Computed values

crystal & symmetry & system & functional & remark & ν_res for phonon scattering [THz] \\
\hline
3C-SiC & F-43m & Ba on C's site, charge +4 & HSE06 (partly with r²SCAN force constants) + T-matrix & not checked against measurements; the defect's scattering is probably a little low; a weak resonance can come from the cell's size; from a small supercell, whose images affect the defect strongly & 2.1 \\
wurtzite aluminum nitride & P63mc & Cl substituting for N, neutral charge state, relaxed off-site Cl configuration & HSE06 (partly with r²SCAN force constants) + T-matrix & not checked against measurements; the change in the bonds probably reaches beyond the atoms calculated & 2.9 \\